Computed values

BaSrAgBi (space group F-43m, cubic); HSE; calculated band gap 0.25 eV